First-principles data

At the r2SCAN level, ordered MgSiSb0.5P0.5As [C2] shows an average distance from the Mg site to its 4 nearest neighbors of 2.651 Å.